Simulation summary

W2S2SeTe (P3m1), -1% biaxial strain in the (0001) plane by r²SCAN+D3(BJ) -> cell volume per atom 19.9 Å³/atom